{"compound": "CaSc2In3", "space_group": "P4/mmm", "method": "DFT-r2SCAN", "unscreened plasma energy of free electrons [eV]": 3.34, "least unscreened plasma energy over polarisations [eV]": 2.40, "lowest plasmon [eV]": 12.15, "sunlight absorbed by an opaque piece [%]": 42, "daylight through a 10 nm film [%]": 22, "width of hyperbolic range [eV]": 0.00}